Computed values

LAK with a full core hole on r2SCAN geometries run on amorphous In-Zn-O with In:Zn = 1:2, random O atom, no defects (remark: such values missed their lab check; a learned potential made the glass) finished: onset of the O K-edge absorption (where the cross-section reaches 0.25 Mb, with 1 eV broadening, calibrated to ZnO's measured peak, mean over the 6 sites where it's bonded to 3 In and 1 Zn) = 531.63 eV, onset of the O K-edge absorption (where the cross-section reaches 0.25 Mb, with 1 eV broadening, calibrated to ZnO's measured peak, mean over the 19 sites where it's bonded to 1 In and 3 Zn) = 531.85 eV, onset of the O K-edge absorption (where the cross-section reaches 0.25 Mb, with 1 eV broadening, calibrated to ZnO's measured peak, mean over the 3 sites where it's bonded to 4 Zn) = 532.14 eV, centroid of the O K-edge absorption (over 528 to 548 eV, with 1 eV broadening, calibrated to ZnO's measured peak, mean over 56 sites) = 538.37 eV, centroid of the O K-edge absorption (over 528 to 548 eV, with 1 eV broadening, calibrated to ZnO's measured peak, lowest of 56 sites) = 537.80 eV, centroid of the O K-edge absorption (over 528 to 548 eV, with 1 eV broadening, calibrated to ZnO's measured peak, highest of 56 sites) = 538.81 eV